[r2SCAN] low-density amorphous structure of InGaZnO4 at 4.75 grams per cubic centimetre, Ga atom (bonded to 4 O; 3.00 Å from the defect) at an O vacancy holding one H (charge -1; as H on metal; the missing O was bonded to 1 In, 1 Ga and 1 Zn; nearest metals In at 2.0 Å, Zn at 2.0 Å, Ga at 2.0 Å, Ga at 3.0 Å and Zn at 3.7 Å) (remark: not checked against measurements; a learned potential made the glass; it may ionize in a larger cell; metals trap two of the electrons, and in HSE06 such forms are almost never as stable as charge +1; without the cell's charged background, about 0.2 eV higher per unit of positive charge; with the core hole its sign may differ): Ga 1s binding energy shift in the initial-state approximation, relative to the Ga mean in the pristine film = 0.16 eV, defect-induced initial-state shift in the Ga 1s binding energy of the same atom = 0.00 eV